Calculated properties

Q: What does optB88-vdW//rev-vdW-DF2 give for Mo((CH3)3CN)2 adsorbed on Mo3Si(110) terminated by a plane of Si atoms (remark: the same calculation in rev-vdW-DF2 missed its lab check)?
A: The ΔE_form (ref. Mo(s), CH4(g), NH3(g), H2(g)) is 3.86 eV.

Q: What does HSE give for an O vacancy holding one H in amorphous In-Ga oxide (In:Ga = 2:1) (mean over 8 sites with 2 In + 1 Ga around the site) (remark: a learned potential made the glass; not checked against measurements)?
A: The energy of reaction per H for incorporation of H from H2 gas into the vacancy, q = 0 before and +1 after filling, EF at CBM (negative = exothermic) is -0.64 eV and the energy of reaction per H for incorporation of H from H2 gas into the vacancy, q = +2 before and +1 after filling, EF at CBM (negative = exothermic) is 0.08 eV.